HSE06 run on (10-17) Li16Ta2ON8 surface in R-3, #148, top layer N (out of LiTaN2), then Li, a half layer of Li, a half layer of Li, N, LiTaN (out of LiTaN2) and 2 Li, from the bulk band edges finished: electron affinity χ = 0.37 eV
HSE06 run on (101) Hf2NiRuSb2 surface in I-42d, #122, top layer Ni, then HfSb and Ni, from the bulk band edges finished: electron affinity χ = 3.23 eV
r2SCAN run on CsNdP4O12 in P21, (001) surface, ending in O over P and O, from the bulk band edges (remark: 4f levels left out) finished: electron affinity χ = 2.42 eV
HSE06 run on (0001) FeCrO3 surface in R-3, #148, top layer Fe, then 3 O, from the bulk band edges finished: electron affinity χ = 2.89 eV
HSE06 run on magnesium heptaboride (MgB7) in Imma, #74, (010) face, top layer 2 Mg, then B, from the bulk band edges finished: electron affinity χ = 2.43 eV
r²SCAN+U+rVV10 run on (110) dittmarite-type NH4CoPO4·H2O surface, top layer H, then a half layer of H, O and O, from the bulk band edges finished: electron affinity χ = 1.89 eV
HSE06 run on bismuth orthovanadate (BiVO4) in Pbcn, #60, (001) face, top layer O, then O and BiV, from the bulk band edges finished: electron affinity χ = 4.51 eV
HSE06 run on (150) Bi2OS2 surface in Cmc2_1, #36, top layer BiS, then Bi, from the bulk band edges finished: electron affinity χ = 3.29 eV
HSE06 run on MgGa2TeO6 in C2/c, (11-1) surface, ending in GaO over MgO, from the bulk band edges finished: electron affinity χ = 2.63 eV
HSE06 run on (110) CH3CoNa3O7P2 surface in P2_1/m, #11, top layer H, then NaO (out of NaHO2) and O, from the bulk band edges finished: electron affinity χ = 0.52 eV
HSE06 run on (110) columbite-type nickel metavanadate surface, top layer VO, then O, from the bulk band edges finished: electron affinity χ = 6.03 eV
HSE06 run on lanthanum cuprate (La2CuO4) in Cmce, #64, (110) face, top layer La, then O, from the bulk band edges finished: electron affinity χ = 0.44 eV
r2SCAN run on (011) BaY2ZnO5 surface in Pnma, #62, top layer Zn, then O, from the bulk band edges finished: electron affinity χ = 0.92 eV
r2SCAN run on tristrontium silicate (Sr3SiO5) in I4/mcm, #140, (100) face, top layer Sr, then 2 O, from the bulk band edges (remark: The ionisation energy lies outside the usual range, so it may be wrong) finished: electron affinity χ = -2.90 eV
HSE06 run on (001) CuV3O8 surface in P-1, #2, top layer Cu, then O, from the bulk band edges finished: electron affinity χ = 5.18 eV
r2SCAN run on lithium decahydro-closo-decaborate (Li2B10H10) in P6_422, #181, (10-11) face, top layer H (out of BH4), then a half layer of H, B, LiH, BH3 (out of BH4) and B, from the bulk band edges finished: electron affinity χ = 1.57 eV